First-principles data

Q: What does PBE give for orthorhombic NaOH (P = 6 GPa)?
A: The calculated bandgap energy is 3.83 eV.

Q: What does PBE give for YSc2InN4 (yttrium scandium indium nitride) (space group P4mm) (under biaxial strain of -2.25% in the (001) plane, other dimensions fixed)?
A: The calculated bandgap energy is 0.33 eV.